{"formula": "Mo adatom on pseudomorphic 2 ML Pt/Ir(111)", "xc": "r²SCAN+rVV10", "remark": "functionals disagree on its spin; the added element's arrangement is assumed", "shortest distance to an Pt atom at the transition state of the lowest-barrier hop [angstrom]": 2.46, "saddle-point height over the outermost atom of the clean surface, lowest-energy hopping path [angstrom]": 1.96, "net Bader charge at the saddle point of the lowest-energy hopping path [e]": 0.91, "Hirshfeld spin moment (absolute value) of the diffusing adatom at the top of the lowest hopping barrier [μB]": 3.01}
{"formula": "Pt adatom on Pt(1 ML)/Ru(0001), pseudomorphic", "xc": "r²SCAN+rVV10", "remark": "the added element's arrangement is assumed", "shortest distance to an Pt atom at the most stable adsorption site [angstrom]": 2.59, "vertical distance above the outermost atom of the clean surface, at the minimum-energy site [angstrom]": 2.03, "Bader charge in the most favourable adsorption site [e]": -0.08, "abs(μ_spin) on the adatom (Hirshfeld, lowest site) [μB]": 0.00, "E_hcp − E_fcc [eV]": 0.026}